gallium molybdenum oxide Ga2Mo3O12 in R-3 by r2SCAN → E_f -2.08 eV atom⁻¹
Ba2CeYTi2N6 in Cc by r2SCAN → E_f -1.57 eV atom⁻¹
cesium nickel platinum arsenide Cs4NiPtAs4 in Amm2 by r2SCAN → E_f -0.60 eV atom⁻¹
intermetallic LaPt4Au in F-43m by r2SCAN → E_f -0.78 eV atom⁻¹
Ti5Nb3B8C4 in R-3m by r2SCAN → E_f -0.96 eV atom⁻¹
indium gallium aluminum telluride InGaAl2Te6 in P1 by HSE06 → E_f -0.49 eV atom⁻¹
Zn3Sb2As2O6F6 in Fmm2 by r²SCAN+rVV10 → E_f -1.96 eV atom⁻¹
Zr14Nb3C16O2 in P-3m1 by r2SCAN → E_f -1.15 eV atom⁻¹
SrPd4O5 in I4/m by PBEsol → E_f -0.64 eV atom⁻¹
B5C2N5 in Pmma by r2SCAN → E_f -1.09 eV atom⁻¹
Ti4C3Se in R-3m by r2SCAN → E_f -1.04 eV atom⁻¹
lanthanum gallium selenide La3GaSe6 in Cmc2_1 by r²SCAN+rVV10 → E_f -1.93 eV atom⁻¹